[a mean-field microkinetic model on optB88-vdW//rev-vdW-DF2 (worse than guessing on published processes)] thermal ALD of TiSi2 on Si/Ti-terminated C54-TiSi2(131) (axes a < b < c) from Ti(N(CH3)2)2Cl2, then SiH3Cl, doses: 10 Pa for 2 s then 100 Pa for 10 s, with 5 s purges (remark: this model missed its lab check; growth from the precursor alone may be false; the model has no sink for the precursor's carbon, so any that stays limits growth; saturation is unsure, as dense layers rebuild the surface; no growth of TiSi2, with solid SiC favoured; that may be false, as this functional puts deposition too far uphill; not yet steady): net Si GPC at 400 °C = 0.22 atoms/nm², net Ti GPC at 400 °C = 0.11 atoms/nm²
[a mean-field microkinetic model on r2SCAN+rVV10//rev-vdW-DF2 (worse than guessing on published processes)] thermal ALD of ZrSi2 on Si-terminated ZrSi2(021) (axes c < a < b) from ZrCpCl3, then SiH3Cl, doses: 10 Pa for 2 s then 100 Pa for 10 s, with 5 s purges (remark: this model missed its lab check; the model has no sink for the precursor's carbon, so any that stays limits growth; saturation is unsure, as dense layers rebuild the surface; no growth of ZrSi2, with solid SiC favoured; that may be false, as this functional puts deposition too far uphill): net Si GPC at 400 °C = 0.00 atoms/nm², net Zr GPC at 400 °C = 0.00 atoms/nm²
[a mean-field microkinetic model on r2SCAN+rVV10//rev-vdW-DF2 (worse than guessing on published processes)] Ti5Si3 grown by thermal ALD on Si/Ti-terminated Ti5Si3(0001) with a Ti(N(CH3)2)4 → SiHCl3 → H2 cycle, doses: 10 Pa for 2 s then 100 Pa for 10 s then 100 Pa for 10 s, with 5 s purges (remark: this model missed its lab check; the model has no sink for the precursor's carbon, so any that stays limits growth; some by-products' volatility is assumed; no growth of Ti5Si3; that may be false, as this functional puts deposition too far uphill): net Si GPC at 200 °C = 0.00 atoms/nm², net Ti GPC at 200 °C = -0.0065 atoms/nm²
[a mean-field microkinetic model on optB88-vdW//rev-vdW-DF2 (worse than guessing on published processes)] thermal ALD of TiSi on Si-terminated TiSi(210) (axes b < c < a) from Ti(N(CH3)2)3Cp, then Si3H8, doses: 10 Pa for 2 s then 100 Pa for 10 s, with 5 s purges (remark: this model missed its lab check; the model has no sink for the precursor's carbon, so any that stays limits growth; no growth of TiSi, with solid C favoured; that may be false, as this functional puts deposition too far uphill): net Si GPC at 300 °C = 0.00 atoms/nm², net Ti GPC at 300 °C = 0.00 atoms/nm²